Computed values

Crystal & Symmetry & Functional & Remark & ΔEf [eV per atom] \\
\hline
Ga2SbPAs2 & P3m1, trigonal & PBEsol+D3 & doubtful: it includes the strain energy of another functional's geometry & -0.1 \\
BaLuCuS2Te & Cmcm & r2SCAN & - & -1.7 \\
lanthanum titanium niobium oxide (LaTiNbO6) & P-31c, trigonal & TM & - & -3.2 \\
intermetallic TiNi5 & Cmmm, orthorhombic & TM & doubtful: it includes the strain energy of another functional's geometry & -0.3 \\